{"formula": "SrZrO3", "sg": "Pnma", "case": "(101) surface", "xc": "r²SCAN", "surface energy γ [J m⁻²]": 1.3}
{"formula": "(403)-oriented BaSc2F8 surface", "sg": "#5", "xc": "r²SCAN", "surface energy γ [J m⁻²]": 0.6}
{"formula": "(10-10)-oriented CsMgBr3 surface", "sg": "#194", "xc": "r2SCAN+rVV10", "surface energy γ [J m⁻²]": 0.2}
{"formula": "(10-13)-oriented GdZnGe surface", "sg": "#194", "xc": "r²SCAN", "surface energy γ [J m⁻²]": 1.3}
{"formula": "(10-13)-oriented SrCa2(CO3)3 surface", "sg": "#159", "xc": "r²SCAN", "remark": "perhaps lowered by a distortion", "surface energy γ [J m⁻²]": 0.8}
{"formula": "(210)-oriented Ti2TaSn surface", "sg": "#225", "xc": "r²SCAN", "surface energy γ [J m⁻²]": 2.0}
{"formula": "(114)-oriented HfVGe surface", "sg": "#139", "xc": "GGA-PBEsol", "surface energy γ [J m⁻²]": 2.3}
{"formula": "CsHSeO4", "sg": "P21/c", "case": "(100) surface", "xc": "r²SCAN", "surface energy γ [J m⁻²]": 0.1}
{"formula": "HgTi3N2", "sg": "P63/mmc", "case": "(10-11) surface", "xc": "r²SCAN", "surface energy γ [J m⁻²]": 1.8}
{"formula": "(111)-oriented A15 Nb3Ge surface", "xc": "r²SCAN", "surface energy γ [J m⁻²]": 2.0}
{"formula": "(10-10)-oriented α-Si3N4 surface", "lab value": "Si3N4 (phase not stated): mean surface energy 1.8 J/m² (clean powder)", "xc": "r2SCAN+rVV10", "surface energy γ [J m⁻²]": 3.2}
{"formula": "(11-20)-oriented LiGeCl3 surface", "sg": "#161", "xc": "r2SCAN+rVV10", "surface energy γ [J m⁻²]": 0.2}
{"formula": "Fe5Si", "sg": "P-3m1", "case": "(01-11) surface", "xc": "r²SCAN", "surface energy γ [J m⁻²]": 2.4}
{"formula": "(101)-oriented SrCaGe surface", "sg": "#62", "xc": "r²SCAN", "surface energy γ [J m⁻²]": 0.7}
{"formula": "(210)-oriented C15 TaV2 surface", "xc": "r²SCAN", "surface energy γ [J m⁻²]": 3.0}
{"formula": "(131)-oriented Na5AgO4 surface", "sg": "#12", "xc": "r²SCAN", "surface energy γ [J m⁻²]": 0.8}
{"formula": "(110)-oriented CsBeScSe3 surface", "sg": "#63", "xc": "r²SCAN", "surface energy γ [J m⁻²]": 0.3}
{"formula": "(0001)-oriented Ta2GaC MAX phase surface", "sg": "#194", "xc": "r²SCAN", "surface energy γ [J m⁻²]": 2.5}
{"formula": "(111)-oriented Ni3Rh13 surface", "sg": "#38", "xc": "r²SCAN", "surface energy γ [J m⁻²]": 2.1}
{"formula": "(21-30)-oriented Ca2Pt6Si3 surface", "sg": "#189", "xc": "r²SCAN", "surface energy γ [J m⁻²]": 1.3}
{"formula": "(112)-oriented ZrWO4 surface", "sg": "#141", "xc": "r²SCAN", "surface energy γ [J m⁻²]": 1.2}
{"formula": "(110)-oriented MnNb2O6 surface", "sg": "#60", "xc": "r²SCAN", "surface energy γ [J m⁻²]": 1.0}
{"formula": "(310)-oriented half-Heusler ZrPdSn surface", "xc": "r²SCAN", "surface energy γ [J m⁻²]": 1.9}
{"formula": "(001)-oriented Ti6MnRu5 surface", "sg": "#71", "case": "NSP calculation", "xc": "r²SCAN", "surface energy γ [J m⁻²]": 2.8}
{"formula": "(11-20)-oriented wurtzite MgSe surface", "xc": "r²SCAN", "surface energy γ [J m⁻²]": 0.5}
{"formula": "(001)-oriented perovskite EuMnO3 surface", "xc": "r²SCAN", "surface energy γ [J m⁻²]": 1.2}
{"formula": "(12-32)-oriented TiMnFe4 surface", "sg": "#164", "xc": "r²SCAN", "surface energy γ [J m⁻²]": 2.3}
{"formula": "(001)-oriented Zr2Co2Zn surface", "sg": "#71", "xc": "r²SCAN", "surface energy γ [J m⁻²]": 2.1}
{"formula": "(110)-oriented Rb6Au2Se surface", "sg": "#71", "xc": "r2SCAN+rVV10", "surface energy γ [J m⁻²]": 0.2}
{"formula": "(111)-oriented Mg3N2 surface", "sg": "#206", "xc": "r²SCAN", "surface energy γ [J m⁻²]": 1.2}
{"formula": "(001)-oriented TiAl3-type TaPd3 surface", "xc": "r²SCAN", "surface energy γ [J m⁻²]": 2.1}
{"formula": "(110)-oriented BaB4S7 surface", "sg": "#31", "xc": "r²SCAN", "surface energy γ [J m⁻²]": 0.4}